According to PBEsol, Ca/Zr co-doped rocksalt GaN with 4.17% Ca and 4.17% Zr on the cation sites (stress-free, one quasi-random Ga44Ca2Zr2N48 cell) (remark: the same calculation in r2SCAN+rVV10 missed its lab check) has an energy relative to the wurtzite phase of 701.8 meV per formula unit. According to r2SCAN+rVV10, AlMe2(OiPr) adsorbed on bare bixbyite Y2O3(111) (coverage 0.52 per nm², intact) has a shortest adsorbate–surface C–Y distance of 2.81 Å, a shortest adsorbate–surface O–Y distance of 2.38 Å, a shortest adsorbate–surface Al–O distance of 1.78 Å, a largest change in Al–O bond distance upon adsorption of 0.129 Å, a largest change in Al–C bond distance upon adsorption of 0.086 Å and a largest change in C–H bond distance upon adsorption of 0.013 Å. At the HSE06 on r2SCAN geometries level, an In atom (bonded to 5 O; 3.45 Å from the defect) at an O vacancy (charge 0; the missing O was bonded to 1 Ga and 2 Zn; nearest metals Zn at 1.6 Å, Ga at 1.7 Å, Zn at 1.8 Å, Zn at 2.7 Å and Zn at 3.3 Å) in amorphous InGaZnO4 (remark: such values missed their lab check, which had only other elements; a learned potential made the glass) shows a C_Q (e²qQ/h) of ¹¹⁵In of -161 MHz. At the ωB97M-V//ωB97X-D3(BJ) level, anion dissociation (ZnCl2(C2H4)⁻ → ZnCl(C2H4) + Cl⁻, gas phase) (remark: not checked against measurements) shows a ΔE of dissociation at 0 K of 1.95 eV. At the transition-state theory on rev-vdW-DF2//r2SCAN+rVV10 level, the reaction O-[C4H12NSi]* + Hf(NMe2)4 → O-Hf(NMe2)3* + [C4H12NSi]NMe2 (Hf(NMe2)4 = tetrakis(dimethylamido)hafnium) at a full inhibitor layer of bis(dimethylamino)dimethylsilane (bound by SiMe2(NMe2)2 + H* → SiC4H12N* + C2H7N; 1.4 per nm²), less one molecule per cell, on Cu2O(100) with 5.6 bridging OH/nm² (model of native copper oxide) (1.43 nm² cell, gas at 10 Pa) (remark: not checked against measurements; with estimated vibrations) shows a log k (base 10, k in s⁻¹) for the surface reaction from the adsorbed state at 250 °C of -4.6. At the r2SCAN+rVV10 level, the reaction Ru(tmm)(CO)3 → C7H5O3Ru* + H* (by C-H scission; Ru(tmm)(CO)3 = tricarbonyl(trimethylenemethane)ruthenium) at a full inhibitor layer of butanethiol (bound by BuSH → C4H9S* + ½ H2; 6.1 per nm²), less one molecule per cell, on bare cobalt(0001) (1.47 nm² cell) (remark: not checked against measurements) shows a final-state energy with products adsorbed, relative to reactants at infinite separation of 0.81 eV. At the r2SCAN level, the molecular O2 interstitial defect in amorphous InZnO (In/Zn = 1/2) (charge -1, as a superoxide ion, with O bonded to In at 2.35 Å, and O bonded to Zn at 2.16 Å, In at 2.30 Å) (remark: a learned potential made the glass) shows an oxygen–oxygen bond length of 1.330 Å, an ω_max of the defect (harmonic, host fixed) of 1141 cm⁻¹ and an average partial charge of that oxygen from Bader analysis of -0.43 e. At the HSE06 level, a hydrogen–aluminum defect pair (H_i–Al_Hf) in monoclinic HfO2 [P21/c, No. 14] (in its lowest form at each charge) (remark: not checked against measurements) shows a ΔE_f (q = -2, E_F = E_VBM) at a hydrostatic volume change ΔV/V_0 = -1.5% of 2 meV, a ΔE_f (q = -2, E_F = E_VBM) at a hydrostatic volume change ΔV/V_0 = +1.5% of 33 meV, a formation energy at -2% (001) biaxial strain relative to the unstrained crystal, charge state -2, Fermi level at the valence band maximum of -128 meV, a formation energy at +2% (001) biaxial strain relative to the unstrained crystal, charge state -2, Fermi level at the valence band maximum of 50 meV, a formation energy relative to the unstrained crystal at -1% strain under [100] uniaxial stress, charge -2, Fermi energy at the valence band edge of 82 meV and a formation energy relative to the unstrained crystal at +1% strain under [100] uniaxial stress, charge -2, Fermi energy at the valence band edge of -71 meV. At the PBEsol on r2SCAN+rVV10 geometries level, a freestanding (011)-oriented monoclinic Hf0.5Zr0.5O2 (P21/c) thin film with a thickness of 8 cation layers (Hf and Zr in alternate planes, in-plane lattice relaxed, with areas as cut, bare) (remark: not checked against measurements) shows a surface energy σ (mean of both faces) of 1.54 J/m^2, an energy with respect to the bulk monoclinic (P21/c) phase of 450.9 meV per cation and an absolute electrostatic potential energy difference between the vacuum regions on either side of the slab of 0.01 eV. According to r2SCAN, a magnesium substitutional on silicon (MgSi) in 4H-SiC [P63mc, No. 186] (on the quasi-cubic site of Si, net spin 1 μB at charge -1 and 0 μB at charge -2) (remark: from an extrapolated curve; such barriers missed their lab check, and real ones can be far lower) has a hole capture barrier E_b (classical, CCD, initial charge state q = -2) of 0.87 eV. At the r2SCAN level, the H2O/2OH defect from one additional water molecule in amorphous In-Ga-Zn-O (cation composition 1:3:2) (charge 0, as two hydroxyls, with O bonded to Ga at 1.91 Å, Zn at 2.05 Å, and O bonded to Zn at 2.03 Å, Zn at 2.06 Å, In at 2.17 Å) (remark: a learned potential made the glass) shows an ω_max of the defect (harmonic, host fixed) of 3560 cm⁻¹ and an average partial charge of that oxygen from Bader analysis of -1.27 e. At the ωB97M-V/SMD//B3LYP-D4 level, the oxidation of a model Si(100) site by HO2⁻ in water (Si-Si bond of Si(OH)F-Si, edge of a Si10 cage with H caps) (3 further explicit waters, etchant at 1 mol/L, multistep oxidation) (remark: this method missed its lab check; no saddle was found, so a constrained structure stands in for it) shows a relative electronic energy of TS1 (Si–O bond forming, separated reactants = 0) of -48.0 kJ mol⁻¹. At the r2SCAN+rVV10 level, one Ga atom on suspended single-layer 1H-MoS2 with a vacancy cluster of one Mo plus its six nearest-neighbour S atoms (where it lands, in a periodic sheet of 74 atoms) shows a highest occupied molecular orbital (HOMO) energy with respect to the vacuum on the atom's side of the sheet of -5.90 eV and an E_LUMO vs. vacuum level on the side with the atom of -5.50 eV. At the r2SCAN+rVV10 on rescaled rev-vdW-DF2 geometries level, the Al3Sc(111) slab with one Zn atom substituted at the Al site 2.5 Å below its Al/Sc-terminated surface (remark: the same calculation in rev-vdW-DF2 missed its lab check on pure metals) shows a ΔE_sub (Zn from Zn(s), Al to Al(s)) of 0.27 eV and a segregation energy relative to the equivalent site 4.9 Å below the surface (negative if this site is favored) of 0.10 eV. According to HSE06, an arsenic interstitial (As_i) in Al2MgO4 spinel [Fd-3m, No. 227] (with the pure elements as reservoirs) (remark: a lower state may be missing; not checked against measurements) has a defect formation energy with E_F halfway between the VBM and CBM of 8.54 eV, an equilibrium charge state for a mid-gap Fermi level of 3 e, an E_f(q = +3, E_F = E_VBM) of -2.23 eV, an E_f(q = +2, E_F = E_VBM) of 1.45 eV, an E_f(q = +1, E_F = E_VBM) of 5.25 eV and an E_f(q = 0, E_F = E_VBM) of 9.27 eV. According to PBE0-D3(BJ)//ωB97X-D3(BJ), the gas-phase dissociative ionization e⁻ + SiBr(NMe2) → Si(NMe2) + Br⁺ + 2 e⁻ (remark: not checked against measurements) has a thermochemical threshold at 0 K of 15.54 eV. According to rev-vdW-DF2//r2SCAN+rVV10, the reaction 1/2 O2(g) → O(surface) on Si0.5Ge0.5(100) with 13.1 O atoms per nm² adsorbed onto its 2×1 phase of doubly H-occupied dimers (one H on each atom) (1.23 nm² cell) (remark: r2SCAN+rVV10 missed its lab check on metals; a rebuilt layer, which a real surface needn't reach; one random arrangement of the alloy) has an avg. reaction energy, zero to current coverage of -3.70 eV and an average ΔE of reaction over the coverage range from 6.5 per nm² to the present coverage of -3.74 eV. According to PBEsol, the Ba4Zr3O10 member of the Ruddlesden-Popper homologous series (stress-free, space group Cmce, the ideal Ruddlesden-Popper cell's axes a ≤ b) (remark: the same calculation in PBEsol on the r2SCAN+rVV10 structure missed its lab check; its symmetry isn't settled) has an electronic dielectric constant along a of 4.75, an ion-clamped dielectric constant along b of 4.75 and an ε_∞ along c of 4.77. At the B2GP-PLYP-D3(BJ)//ωB97X-D3(BJ) level, the gas-phase reaction e + In(PH3) → In⁺ + PH3 + 2e (remark: not checked against measurements) shows a thermochemical threshold at 0 K of 5.87 eV. According to B2GP-PLYP-D3(BJ)//ωB97X-D3(BJ), electron-induced heterolytic cleavage of gas-phase Te(OH) into the Te cation and the OH anion (remark: not checked against measurements) has a thermochemical threshold at 0 K of 9.73 eV. At the RPBE + defect scattering theory level, a niobium substitutional on molybdenum (NbMo) in molybdenum silicide MoSi2 [I4/mmm, No. 139] (remark: not checked against measurements; only the initial slope, as a whole at.% may add far less; may not be converged with the cell's size) shows an orientationally averaged specific residual resistivity (dilute limit) of 21.6 μΩ cm per at.%. At the PBE0-D3(BJ)//ωB97X-D3(BJ) level, the gas-phase dissociation ZnMe → Zn + CH3 (remark: not checked against measurements) shows a bond dissociation energy (BDE) at 0 K of 0.70 eV. According to TASK on r2SCAN+rVV10 geometries, a shorted capacitor of wurtzite AlN (0001) between Pd(110) electrodes (8 cation planes thick, fcc Pd strained to fit the film, abrupt single-domain model) (remark: not checked against measurements) has an out-of-plane electric field in the film (negative when opposite to the polarization) of -5.6 MV/cm. At the HSE06+rVV10 on r2SCAN+rVV10 geometries level, one Cd atom on free-standing pristine monolayer 1T-PtSe2 (remark: not checked against measurements) shows an energy barrier for passing through the monolayer from the landing site of 2.39 eV.